DFT results

Compound, System, Functional, Remark, Charge transition level ε(+1/-1) below the CBM using the lowest-energy site of each charge state (-1 state restricted to the hydride) [eV], EC − ε(+1/-1) with each charge state at its lowest-energy site [eV]
interstitial H in amorphous In-Ga oxide (In:Ga = 1:1), 180-atom sample no. 8, HSE06 (relaxed in HSE06), a learned potential made the glass; not checked against measurements; the RPA puts such levels lower in energy, -1.06, -0.94